Simulation summary

At the LAK on r²SCAN geometries level, an O atom (neighbours Zn at 1.90 Å (which has 4 O), In at 2.04 Å (4 O), In at 2.15 Å (5 O); 2.36 Å from the defect) at an O vacancy holding one H (charge 0; as H on metal; the missing O was bonded to 2 In and 1 Zn; nearest metals In at 1.8 Å, In at 1.9 Å, Zn at 2.2 Å, Zn at 2.5 Å and In at 3.5 Å) in low-density a-InGaZnO4 (ρ = 5.24 g/cm³) (remark: a learned potential made the glass; this form is never the stable one in HSE06) shows a net s spin on the atom (in its PAW sphere) of 0.005 electrons and a net p spin on the atom (in its PAW sphere) of 0.083 electrons.